Computed values

Task: estimate the r2SCAN+rVV10 result for a-Ag<sub>0.15</sub>Sn<sub>0.1</sub>Te<sub>0.75</sub> (remark: a learned potential made the glass).
Answer: gravimetric density 6.447 g cm⁻³, modulus of elasticity 28.8 GPa, average coordination number 3.34, average nearest-neighbor bond length 2.897 Å and formation energy relative to the pure elements 0.0182 eV/atom